First-principles data

According to PET-MAD, by classical dynamics, orthorhombic C2V3 in Cmcm, No. 63 (element: C, temperature: 1200, vacancies: 2) (remark: an upper limit) has a log10 of the C tracer diffusion coefficient (or its upper bound) at 1200 K with 2% C vacancies, from MD with a universal interatomic potential of -7.96 cm²/s.